Simulation summary

At the TASK level, Hf_Si in the vicinity of the HfO2/Si(001) interface (1.3 Å into the Si from interface 2, the lower (001) face of Si against HfO2, at a site bonded to 4 Si) (remark: one site in one model; a metastable level in HSE06; includes a wider rearrangement of the stack; not converged with the cell's size; its depth differs with its charge) shows a trap energy ET − EV for the +2/+1 transition, referenced to the Si valence band of 0.89 eV.
According to HSE06 at r²SCAN's lattice, N_i in 3C-SiC [F-43m] (3C polytype, charge -1, C1 symmetry, local vibrational mode: the highest of 2) has a harmonic vibrational frequency of 1392 cm^-1.
At the r²SCAN level, O diffusion along the coincidence interface of Ir(111) with Ta-terminated WC-type TaN(0001) (matched at 16:13 surface cells, rotated by 13.9°, TaN strained by 2.7% and 2.7%) (remark: this method missed its lab check; an idealized interface) shows an E_segr vs the solute in its ground-state site in bulk Ir (<0 = bound) of -4.53 eV.
At the rev-vdW-DF2 level, the transition state for diffusion of N into the Mo/Si-terminated tetragonal MoSi2(110) surface (the most weakly bound atom of an adsorbed layer of 5.6 N atoms/nm² (3 per cell), with the others left on the surface, between its most stable site up to 2.15 Å deep and that 2.15 to 4.3 Å deep) shows a frequency ν of the softer of the two N vibrations perpendicular to the diffusion path, host held fixed of 405 cm^-1 and a vibrational wavenumber of N in the frozen host (upper of two modes normal to the path) of 868 cm^-1.
According to GGA-PBEsol, Au diffusion along the Σ11 (113)[1-10] symmetric tilt grain boundary in fcc Rh (remark: the same calculation in r2SCAN missed its lab check) has an activation energy for diffusion along [1-10] (including any defect formation energy) of 2.71 eV, an activation energy for diffusion along [33-2] (including any defect formation energy) of 3.63 eV, a change in diffusion activation energy from bulk to boundary (direction of lowest activation energy) of -1.10 eV and an Ea,gb(min) − Ea,bulk + ΔE_seg of -1.42 eV.
At the PBEsol on r²SCAN+rVV10 geometries level, a freestanding (0001)-oriented film of wurtzite GaN (P63mc, 6 cation layers thick) (2×2 cell, with 4 × (F⁻ added on the positive face and H⁺ added on the negative face) per 35 Å² cell) (remark: not checked against measurements; the relaxation didn't fully converge; unsure, as the film's gap is nearly or fully closed in r2SCAN+rVV10; sensitive to the arrangement of H) shows a vacuum level on the side the polarization points toward minus that on the opposite side of 6.11 eV.
At the r²SCAN level, a Ga atom (bonded to 4 O; 3.35 Å from the defect) at interstitial H (charge -1; as a hydroxyl; nearest metals Zn at 2.4 Å, Zn at 2.5 Å, In at 2.6 Å, Ga at 2.9 Å and Ga at 3.3 Å) in amorphous In-Ga-Zn-O (In:Ga:Zn = 2:3:1) (remark: not checked against measurements; a learned potential made the glass; metals trap two of the electrons, and in HSE06 such forms are almost never as stable as charge +1; includes a lasting rearrangement of the glass; without the cell's charged background, about 0.2 eV higher per unit of positive charge; with the core hole its sign may differ) shows an initial-state contribution to the Ga 1s binding energy shift from the average over Ga atoms in the defect-free film of 0.07 eV and a defect-induced initial-state shift in the Ga 1s binding energy of the same atom of -0.04 eV.
At the r²SCAN level, an extra Ti atom in amorphous Zr41Si11N48 (relaxed from the largest voids, mean over sites) (remark: this method missed its lab check; a learned potential made the glass; the electronic state varies in some hops; an estimate, as the glass settled further at some sites; single hops understate the barrier to diffusion) shows an E_sol(TS) of the lowest-barrier hop, ref. bulk Ti of 0.63 eV.
At the r²SCAN level, a P_Te-V_Te pair in zincblende ZnTe (charge +1, Cs symmetry) shows a mean P–Zn distance over 4 neighbors of the defect P atom in a 64-site cell with one k-point of 2.313 Å and a total spin magnetic moment of 0 Bohr magnetons.
According to PBEsol at r²SCAN's lattice, a H_i-H_i pair in ferroelectric orthorhombic HfO2 (charge -2, C1 symmetry, local vibrational mode: the 3rd highest of 6) has a harmonic wavenumber for a supercell of 96 lattice sites with single-k-point sampling of 1351 cm^-1.
According to r²SCAN+rVV10, Cd adatom on free-standing 1L 1H-WS2 with a V_W + 3V_S defect complex of adjacent sites, cut from the upper face (at the transition state for passing through) has an atom height above the monolayer mid-plane of -0.61 Å, a QB(Cd) of 0.57 e, a Hirshfeld spin population of Cd, N↑ − N↓ of 0.00 Bohr magnetons, a total magnetic moment of 0.0 Bohr magnetons, a minimum Cd–S separation of 2.43 Å and a minimum Cd–W separation of 2.87 Å.
At the r²SCAN+rVV10 level, bare Ge(111)-(2×2) with adatoms and rest atoms, with adsorbed CF2 (coverage 0.60 per nm², reacted: its C on 2 Ge, inserted into a surface bond, and in the surface 1 Ge-Ge bond opened) (remark: this method missed its lab check; other products may be lower) shows a reactive adsorption energy relative to the gas-phase molecule (negative = exothermic) of -2.29 eV.
At the LC-ωPBE-D3(BJ)/SMD//B3LYP-D4 level, Si-N bond breaking by H3PO4(aq) plus H3O⁺(aq) in SiCN modeled as a Si(CH3)2(NH2)-NHSiH3 cluster (3 further explicit waters, etchant at 1 mol/L, its parts already together, associative path) (remark: this method missed its lab check; the change with temperature is unreliable; the vibrations don't confirm a saddle; ωB97M-V's Si-N barriers are far below those from measured etch rates) shows a log₁₀(k_TST/s⁻¹) per bond (80 °C, [preassociated etchant] = 1 M) of 9.8 and a log₁₀(k_TST/s⁻¹) per bond (160 °C, [preassociated etchant] = 1 M) of 10.4.
At the rev-vdW-DF2 level, the surface reaction RuOF4(ads) + H(ads) → RuOF3(ads) + HF(ads) on Ru(0001) bearing 11.8 preadsorbed H per nm² (1.02 nm² cell) (remark: the barrier may be too low, as DFT didn't follow the whole path; DFT didn't follow the whole path) shows a transition-state Ru–F bond length for the bond being broken of 2.14 Å, a length of the forming F-H bond in the transition state of 1.39 Å, an imaginary frequency of the transition state (magnitude, rigid slab) of 985 cm^-1, a q_Bader(ads) at the TS of -1.42 e and a zero-point vibrational energy correction to the forward reaction barrier of -0.11 eV.
According to HSE06 on r²SCAN geometries, an H atom (neighbours Ga at 1.61 Å (which has 4 O); nearest O at 2.71 and 2.81 Å) at an O vacancy holding one H (charge 0; as H on metal; the missing O was bonded to 1 In and 2 Ga; nearest metals Ga at 1.9 Å, In at 2.2 Å, Ga at 2.3 Å, Ga at 3.1 Å and Ga at 3.5 Å) in indium gallium oxide (amorphous, 1 In per 5 Ga) (remark: not checked against measurements; a learned potential made the glass; this form is never the stable one in HSE06) has an isotropic ¹H HFCC of 2.5 MHz, a smallest-magnitude principal value of the ¹H hyperfine tensor of 1.7 MHz, a principal hyperfine parameter Aii of ¹H (second largest in magnitude) of 1.8 MHz and an A_max(¹H) (hyperfine principal value of largest magnitude) of 4.2 MHz.
According to HSE, a Te_Si-Cl_i pair in c-Si (in its lowest form at each charge) has a ΔE_form at ε_vol = -1.5% (hydrostatic), q = +1, EF at VBM of 288 meV, a ΔE_form at ε_vol = +1.5% (hydrostatic), q = +1, EF at VBM of -282 meV, a formation energy relative to the unstrained crystal at +2% biaxial strain in the (001) plane, most stable orientation, defect charge +1, Fermi energy at the valence band edge of -370 meV, an E_form(ε = -1%) − E_form(ε = 0), uniaxial σ ∥ [110], q = +1, EF = EV, lowest-energy orientation of 94 meV and an E_form(ε = +1%) − E_form(ε = 0), uniaxial σ ∥ [110], q = +1, EF = EV, lowest-energy orientation of -185 meV.
According to r²SCAN, an O atom (bonded to 2 In and 1 Ga; 3.88 Å from the defect) at interstitial H (charge +1; as a hydroxyl; nearest metals In at 2.5 Å, Ga at 2.7 Å, In at 2.7 Å, In at 2.8 Å and Ga at 2.9 Å) in indium gallium oxide (amorphous, 1 In per 1 Ga) (remark: not checked against measurements; a learned potential made the glass; without the cell's charged background, about 0.2 eV higher per unit of positive charge; with the core hole its sign may differ) has an initial-state contribution to the O 1s binding energy shift from the average over O atoms in the defect-free film of -0.84 eV and a defect-induced initial-state shift in the O 1s binding energy of the same atom of 0.00 eV.
At the rev-vdW-DF2//r²SCAN+rVV10 level, the reaction Zr* + 4 F* + 2 THF(g) → Zr vacancy + ZrF4(THF)2(g) at a top Zr atom (originally bonded to 6 F; already out on the surface, 6.4 Å from its lattice site) on fluorinated monoclinic ZrO2(-111), with 18.0 F per nm² (in a rebuilt form of the surface, 1.33 nm² cell) (remark: not checked against measurements; the last uptake includes an O atom's return to its site; the surface has many rebuilt forms, and lower ones may exist; the surface is metastable, as it has a lower form) shows an energy of the overall reaction per atom removed of 0.36 eV.
According to HSE06 on r²SCAN geometries, an O atom (bonded to 1 Ga and 3 Zn; 2.24 Å from the defect) at interstitial H (charge -1; as a hydroxyl; nearest metals Zn at 2.2 Å, Zn at 2.4 Å, Zn at 2.4 Å, Zn at 2.4 Å and Zn at 2.7 Å) in gallium zinc oxide (amorphous, 1 Ga per 2 Zn) (remark: such values missed their lab check; a learned potential made the glass; metals trap two of the electrons, and in HSE06 such forms are almost never as stable as charge +1; includes a lasting rearrangement of the glass) has a nuclear quadrupole coupling constant C_Q of ¹⁷O of -2.71 MHz.
According to RPBE//rev-vdW-DF2, RuCl4 adsorbed on Ru/Si-terminated CsCl-type RuSi(110) precovered with 16.5 Ru per nm² (0.97 nm² cell) (remark: the same calculation in rev-vdW-DF2 missed its lab check on clean surfaces; the program warned about an electronic state; an adsorbed state may be short-lived; it may split as it lands) has an E_ads (negative if bound) of -4.91 eV and an adsorption energy penalty vs. the clean surface (positive = weaker binding) of -2.58 eV.
According to r²SCAN, CdTe (F-43m) at a substitutional As doping level of 4.5×10²⁰ cm⁻³ (Te-site dopant fraction x = 3.12%) (periodic array of neutral dopants, at the undoped r2SCAN+rVV10 lattice, site symmetry -43m) (remark: not checked against measurements) has an average As nearest-neighbor distance of 2.584 Å, a displacement Δr of As relative to the host lattice site of 0.00 Å and an average first-shell distance around the replaced atom in the undoped lattice of 2.822 Å.
According to harmonic transition-state theory on rev-vdW-DF2, Al(CH3)3Cl* + MoCl4* → Al(CH3)2Cl* + Mo(CH3)Cl4* on Mo(111) (remark: this method missed its lab check on barriers; the path may rise further; the barrier may be far too high, as the path may not begin at the reactant's lowest pose; only an estimate, as no saddle converged; further bonds break past the saddle) has a common logarithm of the rate constant of the forward reaction in s⁻¹ per site, at 200 °C and unit coverages of 5.7, a common logarithm of the rate constant of the forward reaction in s⁻¹ per site, at 300 °C and unit coverages of 6.8, a common logarithm of the rate constant of the forward reaction in s⁻¹ per site, at 400 °C and unit coverages of 7.6 and a base-10 logarithm of the per-site reverse rate constant in s⁻¹ at 300 °C and unit coverages of -5.3.
At the HSE level, Re_Si in β-Si3N4 [P63/m] (charge +2, spin 1/2, about Cs symmetry, nucleus: Si with 4 N at 1.70 to 1.80 Å, 3.09 Å from the atom with the most spin, mean of 2 alike) (remark: the isotropic part lacks core polarization) shows a weakest principal silicon-29 hyperfine coupling of -22.1 MHz, an intermediate-magnitude principal value of the ²⁹Si hyperfine tensor of -22.3 MHz and a ²⁹Si principal hyperfine coupling constant of largest magnitude of -27.8 MHz.
According to r²SCAN ΔSCF, Cl_P in cubic GaP (charge 0, atom: P with 4 Ga at 2.37 to 2.66 Å, 3.7 Å from the defect) (remark: such values missed their lab check, which had only other elements; one k-point can split like atoms by about 0.3 eV) has a P 2p core-level shift relative to the perfect crystal of -0.13 eV, an initial-state component of the phosphorus 2p XPS chemical shift, referenced to the defect-free host of -0.01 eV and a final-state relaxation contribution to the P 2p BE shift from the perfect-lattice value of -0.12 eV.